Simulation summary

Compound  Space group  System  Functional  Remark  Result
Ta adatom on the Si-terminated (211) surface of CuAl₂-type Ta₂Si  -  ideal cut  RPBE  the same calculation in r2SCAN missed its lab check on pure metals' adatoms; its lowest form is Ta on Si's site plus Si adatom; another, rearranged cut of this plane is lower; this ideal face wouldn't be stable in equilibrium  diffusion barrier E_m along [1̄11] 1.37 eV; Q_∥ (E_f + E_m) for diffusion parallel to [1̄11], stoichiometric crystal at 300 °C 2.31 eV; diffusion barrier along [1̄11] measured from the lowest-energy metastable state on the pathway 0.58 eV; energy difference ΔE (saddle point minus unreconstructed defect) for the [1̄11] migration path 0.92 eV; energy barrier to migration at right angles to [1̄11] 2.32 eV; activation energy Q for diffusion transverse to [1̄11], formation plus migration, at exact stoichiometry and 300 °C 3.26 eV
hexagonal Zr₄Al₃  P6/mmm  Zr-Al divacancy  DFT-r2SCAN  this method missed its lab check on diffusion in compounds; a lower path may exist; uses lower magnetic states in which it wasn't relaxed  activation energy for migration along [001] 2.35 eV; activation enthalpy for diffusion parallel to c, ΔH_f + ΔH_m, at stoichiometry and 300 °C 6.53 eV
monoclinic HfO₂  P2₁/c  In hopping between interstitial positions, path: the lowest for long-range travel within one plane, charge +1  DFT-HSE06  not checked against measurements  migration energy barrier 2.08 eV
diffusion of the Al vacancy in bulk Al3Sc  -  -  DFT-PBEsol  the same calculation in r2SCAN missed its lab check  activation energy for migration 0.99 eV
the Al vacancy on Al-terminated CsCl-type RhAl(111)  -  ideal cut, lowest-energy termination  RPBE  the same calculation in r2SCAN missed its lab check on pure metals' adatoms; this ideal face wouldn't be stable in equilibrium  migration energy barrier 1.27 eV; activation energy Q for diffusion, formation plus migration, at exact stoichiometry and 300 °C 1.72 eV
cubic Mo  Im3̄m  single vacancy  DFT-PBEsol  the same calculation in r2SCAN missed its lab check on diffusion in compounds, but not in pure metals  migration energy barrier 1.25 eV; E_f + E_m 4.27 eV
tetragonal Al₃Nb  I4/mmm  Al on Nb's site paired with one Nb vacancy, D022 structure  DFT-PBEsol  the same calculation in r2SCAN missed its lab check on diffusion in compounds  migration barrier in the basal plane 4.53 eV; Q⊥c (formation plus migration), stoichiometric crystal at 300 °C 8.79 eV; diffusion barrier within the basal plane with the lowest metastable state along the pathway as the energy zero 4.38 eV; activation energy for migration along [001] 5.52 eV; activation enthalpy for diffusion parallel to c, ΔH_f + ΔH_m, at stoichiometry and 300 °C 9.77 eV; activation energy for c-axis migration, measured from the lowest-lying metastable configuration on the path 5.24 eV
Al adatom on Al-terminated D513 Ni2Al3(10-11)  -  ideal cut, lowest-energy termination  DFT-PBEsol  the same calculation in r2SCAN missed its lab check on pure metals' adatoms  diffusion barrier E_m along [010] 0.78 eV; Q_∥ (E_f + E_m) for diffusion parallel to [010], stoichiometric crystal at 300 °C 1.01 eV; energy barrier to migration at right angles to [010] 1.02 eV; activation energy Q for diffusion transverse to [010], formation plus migration, at exact stoichiometry and 300 °C 1.24 eV